Calculated properties

| crystal | symmetry | system | theory | remark | overall reaction energy per atom removed [eV] |
|---|---|---|---|---|---|
| bulk ZrF4 | C2/c | etch reaction ZrF4(s) + 4 HCOOH(g) → Zr(HCOO)4(g) + 4 HF(g) | rev-vdW-DF2//r2SCAN+rVV10 | only r2SCAN+rVV10 has a lab check's verdict | 2.93 |
| bulk crystalline AlF<sub>3</sub> | R-3c | etch reaction AlF3(s) + 3 HCOOH(g) → Al(HCOO)3(g) + 3 HF(g) | RPBE//r2SCAN+rVV10 | only r2SCAN+rVV10 has a lab check's verdict | 2.19 |
| bulk crystalline Al<sub>2</sub>O<sub>3</sub> | R-3c | etch reaction 1/2 Al2O3(s) + 3 Hacnac(g) → Al(acnac)3(g) + 1.5 H2O(g) (acnac = 4-iminopent-2-en-2-olate) | r2SCAN+rVV10 | - | 0.48 |
| chlorinated monoclinic HfO<sub>2</sub>(-111) surface at a Cl coverage of 9.2 nm⁻² | - | reaction Hf* + 4 Cl* + PEt3(g) → Hf vacancy + HfCl4(PEt3)(g) at a top Hf atom (originally bonded to 4 O and 3 Cl), 1.31 nm² cell | ωB97M-V//r2SCAN+rVV10 | not checked against measurements; includes the strain of a crowded layer; may include a rearrangement of the surface | 0.64 |
| β-phase ZrF<sub>4</sub>(100) | - | reaction Zr* + 4 F* + Hacac(g) → Zr vacancy + ZrF3(acac)(g) + HF(g) at a top Zr atom (originally bonded to 6 F), 1.54 nm² cell | ωB97M-V//r2SCAN+rVV10 | r2SCAN+rVV10 missed its lab check on which materials etch | 3.19 |
| a-HfF<sub>4</sub> | - | reaction Hf* + 4 F* + 3 SiH4(g) → Hf vacancy + HfH3F(g) + 3 SiH3F(g) at a top Hf atom (originally bonded to 6 F), 1.39 nm² cell | rev-vdW-DF2//r2SCAN+rVV10 | r2SCAN+rVV10 missed its lab check on which materials etch; one site of one small amorphous model | 5.75 |
| bulk crystalline HfO<sub>2</sub> | P21/c | etch reaction HfO2(s) + 4 CH3OH(g) → Hf(OCH3)4(g) + 2 H2O(g) | HSE06-D3(BJ)//r2SCAN+rVV10 | only r2SCAN+rVV10 has a lab check's verdict | 1.96 |
| amorphous HfOF2 | - | reaction Hf* + 4 F* + 3 HBr(g) → Hf vacancy + HfFBr3(g) + 3 HF(g) at a top Hf atom (originally bonded to 6 F), 1.39 nm² cell | ωB97M-V//r2SCAN+rVV10 | r2SCAN+rVV10 missed its lab check on which materials etch; one site of one small amorphous model | 3.63 |